trigonal Sc2MnIr2Sn (space group No. 164) by PBEsol => isotropic aggregate VS 2.020 km/s, θD from elastic constants 264.8 K